First-principles data

Task: estimate the DFT-r2SCAN result for SrAg2SiF8 (P2/m).
Answer: elastic constant (C46) -2.8 GPa

Task: estimate the DFT-r2SCAN result for Ca₂In₇Sn₂ (C2/m).
Answer: elastic constant (C44) 10.1 GPa, elastic constant (C55) 18.6 GPa, elastic constant (C66) 10.3 GPa, elastic constant (C15) -1.7 GPa, elastic constant (C25) 0.9 GPa and elastic constant (C35) 2.4 GPa

Q: What does DFT-r2SCAN give for Ag₂Au₈Al (C2/m)?
A: The elastic constant (C46) is 2.2 GPa.

Task: estimate the DFT-r2SCAN result for EuMn₂As₂ (P3̄m1).
Answer: elastic constant (C11) 112 GPa, elastic constant (C12) 34.2 GPa, elastic constant (C13) 28.2 GPa, elastic constant (C33) 105 GPa, elastic constant (C44) 45.6 GPa and elastic constant (C14) 9.8 GPa

Q: What does DFT-r2SCAN give for B2 RhAl?
A: The elastic constant (C11) is 363 GPa, the elastic constant (C12) is 142 GPa and the elastic constant (C44) is 123 GPa.

Q: What does DFT-r2SCAN give for Zr₄SnSb₇ (Pm)?
A: The elastic constant (C11) is 162 GPa, the elastic constant (C12) is 62.9 GPa, the elastic constant (C13) is 49.4 GPa, the elastic constant (C22) is 154 GPa, the elastic constant (C23) is 51.8 GPa and the elastic constant (C33) is 174 GPa.

Q: What does DFT-r2SCAN give for RbNdP₄O₁₂ (C2/c)?
A: The elastic constant (C44) is 33.5 GPa, the elastic constant (C55) is 28.2 GPa, the elastic constant (C66) is 23.1 GPa, the elastic constant (C15) is -0.2 GPa, the elastic constant (C25) is 4.3 GPa and the elastic constant (C35) is 1.2 GPa.

Task: estimate the DFT-r2SCAN result for ErZnAl (P6₃/mmc).
Answer: elastic constant (C11) 179 GPa, elastic constant (C12) 40.5 GPa, elastic constant (C13) 49.3 GPa, elastic constant (C33) 98.9 GPa and elastic constant (C44) 71.1 GPa

Q: What does DFT-r2SCAN give for ScIr₃Al₂ (P4/mmm)?
A: The elastic constant (C11) is 371 GPa, the elastic constant (C12) is 109 GPa, the elastic constant (C13) is 199 GPa, the elastic constant (C33) is 247 GPa, the elastic constant (C44) is 121 GPa and the elastic constant (C66) is 121 GPa.

Task: estimate the DFT-r2SCAN result for CaYMgAl (F4̄3m).
Answer: elastic constant (C11) 67.1 GPa, elastic constant (C12) 34.1 GPa and elastic constant (C44) 49.1 GPa

Task: estimate the r²SCAN+rVV10 result for AgInSnTe₄ (I4̄).
Answer: elastic constant (C16) 0.1 GPa

Q: What does DFT-r2SCAN give for ordered Sr₀.₂₅Ca₀.₇₅TiO₃ (Pm)?
A: The elastic constant (C46) is 0.7 GPa.

Task: estimate the DFT-r2SCAN result for RhTe (P21/c).
Answer: elastic constant (C46) 11.5 GPa

Task: estimate the DFT-r2SCAN result for tetragonal Heusler Pt₂MnGa.
Answer: elastic constant (C11) 227 GPa, elastic constant (C12) 196 GPa, elastic constant (C13) 148 GPa, elastic constant (C33) 278 GPa, elastic constant (C44) 74.1 GPa and elastic constant (C66) 128 GPa

Q: What does r²SCAN+rVV10 give for Cs₃BS₃ (P2₁/c)?
A: The elastic constant (C46) is 2.4 GPa.

Q: What does r²SCAN+U give for Ni9O10 (P-1)?
A: The elastic constant (C11) is 320 GPa, the elastic constant (C12) is 131 GPa, the elastic constant (C13) is 120 GPa, the elastic constant (C22) is 340 GPa, the elastic constant (C23) is 116 GPa and the elastic constant (C33) is 309 GPa.

Q: What does DFT-r2SCAN give for Ca₂NiPt₂ (Immm)?
A: The elastic constant (C11) is 189 GPa, the elastic constant (C12) is 91.2 GPa, the elastic constant (C13) is 43.1 GPa, the elastic constant (C22) is 211 GPa, the elastic constant (C23) is 50.1 GPa and the elastic constant (C33) is 143 GPa.

Task: estimate the DFT-r2SCAN result for La₄Cu₃MoO₁₂ (P2₁/m).
Answer: elastic constant (C46) 1.7 GPa

Task: estimate the DFT-r2SCAN result for Tb₂Fe₁₂P₇ (Pm).
Answer: elastic constant (C46) -3.0 GPa

Q: What does DFT-r2SCAN give for ErRuSi (Pnma)?
A: The elastic constant (C11) is 241 GPa, the elastic constant (C12) is 97.4 GPa, the elastic constant (C13) is 97.0 GPa, the elastic constant (C22) is 220 GPa, the elastic constant (C23) is 138 GPa and the elastic constant (C33) is 195 GPa.

Task: estimate the DFT-r2SCAN result for Ag₂PtO₄ (C2/m).
Answer: elastic constant (C46) -7.9 GPa

Q: What does DFT-r2SCAN give for Y₂NiAuGa₄ (Amm2)?
A: The elastic constant (C11) is 164 GPa, the elastic constant (C12) is 94.6 GPa, the elastic constant (C13) is 42.9 GPa, the elastic constant (C22) is 186 GPa, the elastic constant (C23) is 62.6 GPa and the elastic constant (C33) is 192 GPa.

Task: estimate the r²SCAN+U result for Ni₆OF₁₁ (P1).
Answer: elastic constant (C44) 45.8 GPa, elastic constant (C55) 63.4 GPa, elastic constant (C66) 85.3 GPa, elastic constant (C14) 11.6 GPa, elastic constant (C15) 0.2 GPa and elastic constant (C16) 0.6 GPa

Task: estimate the r²SCAN+rVV10 result for Ba₂Ni₃ (P3̄m1).
Answer: elastic constant (C11) 101 GPa, elastic constant (C12) 35.9 GPa, elastic constant (C13) 6.3 GPa, elastic constant (C33) 39.8 GPa, elastic constant (C44) 0.0 GPa and elastic constant (C14) -0.2 GPa

Q: What does DFT-r2SCAN give for LaIrPO (P4/nmm)?
A: The elastic constant (C11) is 255 GPa, the elastic constant (C12) is 105 GPa, the elastic constant (C13) is 74.2 GPa, the elastic constant (C33) is 148 GPa, the elastic constant (C44) is 47.6 GPa and the elastic constant (C66) is 108 GPa.

Q: What does DFT-r2SCAN give for Mn₄Se₂S₃ (C2/m)?
A: The elastic constant (C46) is -0.2 GPa.

Task: estimate the r²SCAN+rVV10 result for C₁₆H₁₂NiO₁₂ (P1̄).
Answer: elastic constant (C45) 5.7 GPa, elastic constant (C46) -8.3 GPa and elastic constant (C56) -12.7 GPa

Task: estimate the DFT-r2SCAN result for Mg2PdSn2 (I41/amd).
Answer: elastic constant (C11) 89.3 GPa, elastic constant (C12) 66.1 GPa, elastic constant (C13) 61.8 GPa, elastic constant (C33) 84.9 GPa, elastic constant (C44) 49.9 GPa and elastic constant (C66) 24.9 GPa

Task: estimate the r²SCAN+rVV10 result for AgBiO₂ (P2₁/m).
Answer: elastic constant (C11) 46.8 GPa, elastic constant (C12) 27.6 GPa, elastic constant (C13) 34.4 GPa, elastic constant (C22) 121 GPa, elastic constant (C23) 37.8 GPa and elastic constant (C33) 84.0 GPa

Task: estimate the DFT-r2SCAN result for Ag2F5 (P-1).
Answer: elastic constant (C45) 13.3 GPa, elastic constant (C46) 1.0 GPa and elastic constant (C56) 2.7 GPa

Task: estimate the DFT-r2SCAN result for CsHf₂(PO₄)₃ (R3̄c).
Answer: elastic constant (C11) 158 GPa, elastic constant (C12) 70.9 GPa, elastic constant (C13) 107 GPa, elastic constant (C33) 233 GPa, elastic constant (C44) 92.3 GPa and elastic constant (C14) -13.5 GPa

Task: estimate the DFT-r2SCAN result for Ca₄HfN₄ (P1̄).
Answer: elastic constant (C11) 167 GPa, elastic constant (C12) 54.2 GPa, elastic constant (C13) 65.3 GPa, elastic constant (C22) 178 GPa, elastic constant (C23) 54.6 GPa and elastic constant (C33) 167 GPa